2H-AlN, Li_Al-Y_Al, charge -1, spin 1/2, about Cs symmetry, nucleus: Al with 4 N at 1.84 to 1.91 Å, 4.67 Å from the atom with the most spin, mean of 2 alike
functional: HSE06
remark: the isotropic part lacks core polarization
isotropic ²⁷Al hyperfine coupling a: 1.66 MHz
axial ²⁷Al hyperfine coupling b (A∥ = a + 2b): 0.97 MHz

alpha-Al2O3, Be_Al, charge +2, spin 3/2, about C3 symmetry, nucleus: Al with 6 O at 1.83 to 2.00 Å, 1.9 Å from the atom with the most spin, mean of 3 alike
functional: HSE06
remark: the isotropic part lacks core polarization
isotropic ²⁷Al hyperfine coupling a: -8.27 MHz
axial ²⁷Al hyperfine coupling b (A∥ = a + 2b): 0.48 MHz